Simulation summary

Crystal & System & Functional & Remark & Net s spin on the atom (in its PAW sphere) [electrons] & Net p spin on the atom (in its PAW sphere) [electrons] & Net d spin on the atom (in its PAW sphere) [electrons] \\
\hline
amorphous InGaZnO$_4$ with a low mass density of 5.24 g cm⁻³ & Ga atom (neighbours O at 1.81, 1.84 and 1.92 Å; nearest metal In at 2.99 Å; 1.82 Å from the defect) with the most spin in its sphere at an O vacancy (charge +1; the missing O was bonded to 2 Ga and 1 Zn; nearest metals Ga at 1.8 Å, Ga at 1.8 Å, Zn at 2.2 Å, Ga at 3.2 Å and In at 3.4 Å) & LAK on r2SCAN geometries & a learned potential made the glass; this form is never the stable one in HSE06 & 0.064 & 0.074 & 0.014 \\